DFT results

cubic copper in #229; DFT-PBE (remark: doubtful: it includes the strain energy of another functional's geometry); structural energy difference ΔE relative to the fcc phase: 40.91 meV/atom
GdPd9Tl2 in R-3m; PBE+U; unit cell dimension a: 5.386 Å; unit cell dimension c: 26.58 Å
monoclinic ScInN2 in #12, biaxially strained by +0.5% in the (001) plane; DFT (LDA); mean atomic volume: 12 Å³/atom
orthorhombic Ta2NbGe6 in #21; PET-OMat-S (machine-learned potential); mean atomic volume: 16 Å³/atom